compound  symmetry  system  method  remark  result  experiment
ZrTiSn(100) surface  #139  7.9 Å film  DFT (LDA)  -  electronic DOS in a window of about ±0.2 eV centered on the Fermi energy 1.357 states/eV per atom; near-E_F spin polarization -2.55 %; largest atomic spin magnetic moment 1.091 μB  -
Ti4NiAl7(001) surface  #71  6.0 Å film  DFT-PBEsol  -  work function φ 4.38 eV  -
SrLaAuGe  F-43m  (110) surface, 5.3 Å film  HISS+SOC  -  E_vac − E_CBM 2.49 eV  -
SrMo6Se8  #148  Te(Se) (3-fold site), 1 in 16  DFT-PBEsol  -  substitution energy 1.07 eV  -
W2C(11-20) surface  #162  5.2 Å film  DFT-PBEsol  -  work function φ 3.99 eV  W2C (phase not stated): work function 4.58 eV (thermionic emission)
ZnGeS3  #148  -  PBE0-1/3  -  calculated E_gap 3.20 eV  -
IrB(100) surface  #129  8.5 Å film  DFT-HSE06  -  work function φ 5.21 eV  -
BaNb7O9  #123  Ag(Nb) (site 3 of 3), 14.3% Ag  PBEsol+DMFT  -  max. long-lived d moment (PM state) 0.160 μB; maximum short-time (τ = 0) d-shell moment 1.581 μB  -
InSnCrF6  P3  sheet, 2 layers  rev-vdW-DF2  -  average nearest-neighbour interatomic distance 2.000 angstrom; vertical height h between the lowest and highest atoms 9.183 angstrom; mean interlayer d-spacing 5.535 angstrom  -
CaMgGe  Pnma  (100) surface, 14.8 Å film  DFT-HSE06  -  calculated E_gap 0.45 eV  -
LaRu2Ga2B  #123  Sn(Ga), 1 in 8  DFT-PBEsol  -  substitution energy 0.40 eV  -
Ti2PdCu2  P4/nmm  neutral Ti vacancy (10-fold site), 40-atom cell  DFT-PBEsol  -  electronic DOS in a window of about ±0.4 eV centered on the Fermi energy 0.624 states/eV per atom  -
B2CS  #122  -  DFT-PBEsol  -  V/N 8.7 Å³ per atom  -
HfZrCu2Sn4  #99  Sc(Zr), 1 in 4  r²SCAN+SOC  -  electronic DOS in a window of about ±0.4 eV centered on the Fermi energy 0.402 states/eV per atom  -
Mo3PbO8  Immm  -  DFT-r2SCAN  -  magnetization M 0.33 μ_B/atom  -
α-PbO2  Pbcn  Ni substituting for Pb, 1 in 8  DFT-HSE06  -  calculated widest band gap in the vicinity of the Fermi level 0.745 eV; calculated energy of the lowest unoccupied state relative to the highest occupied state 0.745 eV  undoped PbO2 (β, P42/mnm): optical gap 1.7 eV
Ti5Ni3(110) surface  #123  8.4 Å film  SevenNet-0 (machine-learned potential)  -  surface formation energy 1.61 J/m^2  -
Pt3Te2  R32  -  PET-MAD-S 1.6 (machine-learned potential)  without LO-TO splitting  highest Γ-point phonon frequency 181 cm⁻¹  -
Ag2RhCl6  R-3  neutral Cl vacancy, 36-atom cell, from the pure elements  DFT (LDA)  doubtful: it includes the strain energy of another functional's geometry  defect formation enthalpy ΔH_f 1.99 eV  -
CsRbH2Cl4(100) surface  #97  10.7 Å film  DFT (LDA)  doubtful: it includes the strain energy of another functional's geometry  surface formation energy 0.17 J/m^2  -
Cs2K2Na4Te3Se  #6  -  DFT (LDA)  doubtful: it includes the strain energy of another functional's geometry  enthalpy of formation -1.12 eV/atom  -
HfSi2C3  #44  -  DFT-PBEsol  -  electron effective mass m* 0.31 m_e  -
Ba3In2Bi4  #12  -  MACE-MPA-0 (machine-learned potential)  -  enthalpy of formation -0.65 eV/atom  -
LaNbO4  P2/c  neutral Cu interstitial, 24-atom cell  DFT-PBEsol  doubtful: the run may have ended in a false, metastable or unconverged electronic or spin state  net magnetic moment of the simulation cell (spin only) 0.000 μB; largest atomic spin magnetic moment 0.000 μB  -
Ag2Cu7Al3(010) surface  #44  16.6 Å film  DFT-r2SCAN  -  electronic DOS in a window of about ±0.2 eV centered on the Fermi energy 0.267 states/eV per atom  -
Mg6Ni2Ag  #12  -  N12  -  electronic DOS in a window of about ±0.4 eV centered on the Fermi energy 0.431 states/eV per atom  -
Y3CuGa2Al3(10-10) surface  #189  17.9 Å film  vdW-DF2  doubtful: it includes the strain energy of another functional's geometry  surface formation energy 0.94 J/m^2  -
MnCo2  Fd-3m  -  DFT-PBEsol  -  unit cell dimension a 6.533 angstrom  -
Co4PtNi2(11-20) surface  #160  6.4 Å film  DFT (LDA)  -  work function φ 4.54 eV  -
Ta2Ge(100) surface  #62  6.8 Å film  DFT-HSE06  -  electronic DOS in a window of about ±0.2 eV centered on the Fermi energy 0.465 states/eV per atom  -
Mg2SeTe(11-20) surface  #160  15.3 Å film  PET-OMat-S (machine-learned potential)  -  surface formation energy 0.32 J/m^2  -
Pt4NiAu(101) surface  #123  10.7 Å film  r²SCAN+rVV10  -  work function φ 5.16 eV  -